crystal; system; functional; remark; nuclear quadrupole coupling constant C_Q of ⁶⁷Zn [MHz]
melt-quenched amorphous InGaZnO4 (quench rate 270 K/ps); "Zn atom (bonded to 4 O; 3.47 Å from the defect) at an O vacancy holding one H (charge -1; as H on metal; the missing O was bonded to 2 In and 1 Zn; nearest metals In at 1.9 Å, In at 2.0 Å, In at 2.6 Å, Ga at 3.2 Å and Ga at 3.3 Å)"; LAK on r2SCAN geometries; "such values missed their lab check; a learned potential made the glass; metals trap two of the electrons, and in HSE06 such forms are almost never as stable as charge +1; includes a lasting rearrangement of the glass"; 25.6